Relaxed structures from a DFT study of the reaction Si3H8* → SiH3SiHSiH3* + H* on Si-terminated MnP-type RhSi(011) (axes b < a < c) precovered with 4.4 PF3 per nm²

They can include metastable forms and reference structures, such as a clean host or a free molecule. Learned potentials proposed many of the starting structures, and made any amorphous part.

A slab (F21P7Rh48Si48), relaxed in rev-vdW-DF2 with the first 48 atoms held:
124
Lattice="13.2151 0 0 -5.5688 11.9845 0 0 0 27.5" pbc="T T F"
Si 12.645 1.027 6
Si 5.431 1.414 6
Si 7.949 4.023 6
Si 0.735 4.41 6
Si 3.253 7.019 6
Si 9.255 7.406 6
Si -1.443 10.016 6
Si 4.559 10.403 6
Rh 10.353 0.718 6.726
Rh 1.421 2.201 6.726
Rh 5.657 3.714 6.726
Rh 9.94 5.197 6.726
Rh 0.961 6.71 6.726
Rh 5.244 8.194 6.726
Rh -3.735 9.707 6.726
Rh 0.548 11.19 6.726
Rh 3.475 0.243 6.992
Rh 7.711 1.756 6.992
Rh -1.221 3.239 6.992
Rh 3.015 4.752 6.992
Rh 7.298 6.235 6.992
Rh -1.681 7.748 6.992
Rh 2.602 9.231 6.992
Rh 6.838 10.744 6.992
Si 3.701 2.543 7.718
Si 9.702 2.93 7.718
Si -0.995 5.539 7.718
Si 5.006 5.926 7.718
Si 7.524 8.535 7.718
Si 0.31 8.922 7.718
Si 2.828 11.531 7.718
Si -4.386 11.918 7.718
Si 0.161 2.173 8.795
Si 6.162 2.559 8.795
Si 8.68 5.169 8.795
Si 1.466 5.556 8.795
Si 3.984 8.165 8.795
Si -3.23 8.552 8.795
Si -0.712 11.161 8.795
Si 5.289 11.548 8.795
Rh 6.848 0.35 9.521
Rh 11.084 1.863 9.521
Rh 2.152 3.346 9.521
Rh 6.388 4.859 9.521
Rh -2.544 6.343 9.521
Rh 1.692 7.856 9.521
Rh 5.975 9.339 9.521
Rh -3.004 10.852 9.521
Rh 4.216 1.403 9.741
Rh 8.453 2.912 9.727
Rh -0.485 4.399 9.723
Rh 3.76 5.91 9.724
Rh 8.04 7.396 9.734
Rh -0.948 8.91 9.733
Rh 3.338 10.39 9.726
Rh 7.581 11.898 9.73
Si 9.153 0.678 10.505
Si 1.897 1.091 10.517
Si 4.472 3.677 10.491
Si 10.405 4.105 10.52
Si -0.269 6.7 10.461
Si 5.717 7.093 10.524
Si 8.289 9.67 10.522
Si 1.013 10.092 10.525
Si 5.592 0.44 11.632
Si 11.724 0.768 11.61
Si 0.902 3.436 11.599
Si 7.045 3.772 11.62
Si 9.432 6.453 11.642
Si 2.357 6.778 11.608
Si 4.713 9.447 11.616
Si -2.376 9.781 11.65
Rh 7.731 1.567 12.215
Rh -1.39 3.171 12.219
Rh 3.039 4.555 12.179
Rh 7.128 6.181 12.23
Rh 2.438 9.175 12.212
Rh 6.847 10.558 12.226
Rh 3.296 0.18 12.254
Rh -1.682 7.585 12.264
Rh 0.332 5.613 12.466
Rh 0.665 1.186 12.823
Rh 5.031 2.584 12.799
Rh 9.208 4.164 12.82
Rh 8.838 8.598 12.82
Rh -0.188 10.142 12.848
Rh 4.168 11.586 12.831
Si 5.265 4.928 12.945
Rh 4.468 7.123 12.877
Si 9.953 1.944 12.959
Si 2.699 2.372 12.984
Si -1.938 5.345 13.017
Si 0.578 7.9 12.98
Si 6.491 8.34 13.003
Si -4.162 10.954 13.036
Si 1.843 11.337 13.014
P 0.083 1.658 14.915
P 5.165 2.169 14.979
P 8.795 4.098 15.013
P 3.705 6.856 14.966
P 8.958 8.192 15.005
P -0.585 10.056 15.039
P 4.488 11.079 14.97
F 11.819 1.682 15.495
F 0.52 3.08 15.45
F 3.394 5.39 15.491
F 2.361 7.506 15.5
F 6.062 1.044 15.634
F 3.789 9.819 15.62
F 5.929 10.837 15.584
F 8.295 2.762 15.701
F 7.809 5.092 15.744
F 9.856 7.075 15.671
F -1.079 8.714 15.723
F 3.826 1.855 15.774
F 7.62 7.886 15.802
F -1.56 11.044 15.788
F 5.622 3.373 15.895
F 10.056 4.315 15.944
F -3.801 9.407 15.91
F 9.55 0.152 16.026
F 0.686 10.265 15.959
F 0.731 0.797 16.072
F 4.656 7.28 16.15
